Simulation summary

r2SCAN meta-GGA run on FeTa2B2 [P4/mbm] finished: per cent change in a-axis length for a unit-cell volume change of 1 per cent = 0.36, percent change in lattice parameter c per 1% change in volume = 0.29
r2SCAN+rVV10 run on Zn4CdTe4Se [Imm2] finished: per cent change in a-axis length for a unit-cell volume change of 1 per cent = 0.34, percent change in lattice parameter b per 1% change in volume = 0.34, percent change in lattice parameter c per 1% change in volume = 0.32
r2SCAN meta-GGA run on Ta3GdO9 [P21/m] finished: per cent change in a-axis length for a unit-cell volume change of 1 per cent = 0.33, percent change in lattice parameter b per 1% change in volume = 0.30, percent change in lattice parameter c per 1% change in volume = 0.37
r2SCAN meta-GGA run on FeTi4S8 [C2/m] finished: per cent change in a-axis length for a unit-cell volume change of 1 per cent = 0.50, percent change in lattice parameter b per 1% change in volume = 0.25, percent change in lattice parameter c per 1% change in volume = 0.37
r2SCAN meta-GGA run on NiAs-type IrSn [P63/mmc] finished: per cent change in a-axis length for a unit-cell volume change of 1 per cent = 0.39, percent change in lattice parameter c per 1% change in volume = 0.21
r2SCAN meta-GGA run on Dy4Ba3O9 [R32] finished: per cent change in a-axis length for a unit-cell volume change of 1 per cent = 0.32, percent change in lattice parameter c per 1% change in volume = 0.35
r2SCAN meta-GGA run on β-molybdenum disilicide finished: per cent change in a-axis length for a unit-cell volume change of 1 per cent = 0.36, percent change in lattice parameter c per 1% change in volume = 0.29
r2SCAN meta-GGA run on Zn3Ru [I4/mmm] finished: per cent change in a-axis length for a unit-cell volume change of 1 per cent = 0.33, percent change in lattice parameter c per 1% change in volume = 0.34